Computed values

crystal; space group; case; functional; remark; DOS within ~0.4 eV of EF [states/eV per atom]
KBi₂; Fd-3m; cesium on the potassium site, substituted fraction x = 1/8; PBEsol; doubtful: the k-mesh, or the interpolation on it, may be too coarse; 0.289